| Crystal | Theory | Shortest interatomic distance to Mo at the top of the lowest hopping barrier [Å] | Perpendicular height at the transition state for the most favourable hop, referenced to the clean surface's highest atom [Å] | Atoms-in-molecules (AIM) charge at the saddle point of the minimum-barrier hop [e] | Magnitude of the adatom's Hirshfeld spin moment at the transition state of the lowest-barrier hop [μ_B] |
|---|---|---|---|---|---|
| Rh monomer on Mo(100) | PBEsol | 2.36 | 1.89 | -0.57 | 0.00 |